When the recoil ejection of SiF3 from the surface of bare buckled-dimer Si(100)-p(2×2) + F (13.5 nm⁻²) (T = 0 K, supercell area 1.18 nm², one trajectory following a 4.865 eV outward normal recoil of the whole SiF3 species, with its Si atom 1.24 Å deeper than the topmost atom and 1 Si–Si bond to the surface) is calculated with r²SCAN molecular dynamics, the ΔPE at 264.44 fs is 3.47 eV. We ran r²SCAN molecular dynamics on one impact of a neutral 50 eV Ar atom on pristine W(110) (normally incident on a substrate at 0 K, aimed 0.1 Å off the outermost tungsten atom, along a line 0.10 Å from top-layer tungsten and 1.48 Å from tungsten 2.1 Å beneath the top, depths from the outermost substrate atom, negative on the vacuum side) (remark: one trajectory, not a mean) and found that its ΔPE at 0.8 fs is -0.03 eV, its ΔPE at 5 fs is -0.03 eV, its ΔPE at 9.2 fs is 0.09 eV, its ΔPE at 13.4 fs is 0.95 eV, its ΔPE at 17.7 fs is 11.16 eV and its ΔPE at 21.8 fs is 41.95 eV. When the recoil ejection of O from the surface of bare MgO(100) (kick 25° from the outward normal at a random open azimuth to the O atom, which has 5 O-Mg bonds to the surface and is outermost, 1.41 nm² cell at 0 K, one trajectory after a recoil of 13.17 eV) is calculated with r²SCAN molecular dynamics, the ΔPE at 5.06 fs is 1.14 eV, the ΔPE at 9.69 fs is 2.92 eV, the ΔPE at 14.81 fs is 4.75 eV, the ΔPE at 20.61 fs is 6.21 eV, the ΔPE at 27.19 fs is 7.41 eV and the ΔPE at 35.82 fs is 8.60 eV. When one impact of a neutral 25 eV Ar atom on bare monoclinic HfO2(-111) (incident along the normal, aimed at a point 0.1 Å from the middle of the widest gap between the top atoms, on a line that passes 0.30 Å from O 2.0 Å below the top and 1.78 Å from Hf 1.5 Å below the top, slab at 0 K, depths below the host's highest atom, negative above it) is calculated with r²SCAN molecular dynamics (remark: one trajectory, not a mean), the ΔPE at 35.3 fs is 15.48 eV, the ΔPE at 55.5 fs is 12.74 eV, the ΔPE at 68 fs is 11.82 eV, the ΔPE at 80.2 fs is 12.63 eV, the ΔPE at 102.2 fs is 11.97 eV and the ΔPE at 113 fs is 11.74 eV.